| formula | symmetry | functional | bulk modulus [GPa] | experiment |
|---|---|---|---|---|
| BaPdSi | P2₁3 | r2SCAN | 68 | - |
| Ca₂Sb₂S₅ | P2₁/c | r²SCAN+rVV10 | 38 | - |
| CdIn₄As₄Se | R3m | r²SCAN+rVV10 | 59 | - |
| RbAuSn₃ | I4mm | r2SCAN | 45 | - |
| Rb2BaTa2O7 | I4/mmm | LDA | 114 | - |
| LiTiSi₂O₆ | C2/c | r2SCAN | 120 | - |
| CaGaGe | P6₃/mmc | r²SCAN+rVV10 | 56 | - |
| Mg₂Ru₅B₄ | Pbam | r2SCAN | 247 | - |
| Na₂Ni₃O₅ | P-1 | r²SCAN+U | 131 | - |
| Sc2AsSe | I41/amd | r2SCAN | 89 | - |
| β-BBO (barium metaborate) | - | r2SCAN | 56 | bulk modulus 60.6 GPa (β) |
| WCu₆₃ | Fm-3m | r2SCAN | 165 | - |
| MgHg₂CdTe₄ | I-42m | r²SCAN+rVV10 | 42 | - |
| Co₇Si₁₆Sb | Fm-3m | r2SCAN | 168 | - |
| V₆IrGe | Pm-3 | r2SCAN | 224 | - |
| W4Co2C | Fd-3m | r2SCAN | 325 | - |
| CsLaTe2 | R-3m | r²SCAN+rVV10 | 28 | - |
| V₅Pt | C2/m | r2SCAN | 222 | - |
| Ga4BiAs3 | P-43m | r²SCAN+rVV10 | 64 | - |
| Sc₃SiS₂ | C2/m | r²SCAN+rVV10 | 95 | - |
| Ga₄SiC₄ | P6₃mc | r2SCAN | 159 | - |
| Fe3Co4Ge2 | P-3m1 | r2SCAN | 180 | - |
| Au4BiP10 | R3m | r2SCAN | 89 | - |
| Tm₃Pd₄Ge₄ | Immm | r2SCAN | 128 | - |
| La₆Ir₃Ag | P2₁/m | r2SCAN | 51 | - |
| Cd2SiTe4 | I-4 | r2SCAN | 29 | - |
| La₁₅Cu₁₆ScO₄₈ | R3 | r²SCAN+U | 171 | - |
| ordered Sn₀.₇₅Ge₀.₂₅O₂ | Immm | r2SCAN | 213 | - |
| YbSn | P4/mmm | r2SCAN | 51 | - |
| Co₁₁AuGa₂₄ | I4/mmm | r2SCAN | 127 | - |
| NbPdTe₂ | P2₁/c | r²SCAN+rVV10 | 42 | - |
| Na₂B₂Se₇ | C2/c | r2SCAN | 21 | - |